Computed values

interstitial H near the HfO$_{2}$/Ga-terminated GaAs(001) interface, 0.1 Å into the amorphous HfO2 from interface 2, the lower cation-terminated (001) face of GaAs against HfO2, bonded to 1 O at charge +1, bonded to 1 Ga + 1 Hf at charge -1 by HISS (remark: one site in one model; a metastable level in HSE06; the H stays a proton, with its electrons on the stack's own atoms; the same calculation in HSE06 missed its lab check) → E$_{t}$ − E$_{v}$ (0/-1), GaAs 0.75 eV
O vacancy near the Al$_{2}$O$_{3}$/Ga-terminated GaAs(001) interface, 4.7 Å into the amorphous Al2O3 from interface 2, the lower cation-terminated (001) face of GaAs against Al2O3, at a site bonded to 4 Al by r²SCAN (remark: one site in one model; one charge is only metastable; includes a wider rearrangement of the stack; not converged with the cell's size; a lower structure may be missing; the same calculation in HSE06 missed its lab check) → E$_{t}$ − E$_{v}$ (+2/+1), GaAs 1.25 eV, E$_{t}$ − E$_{v}$ (+2/0), GaAs 1.00 eV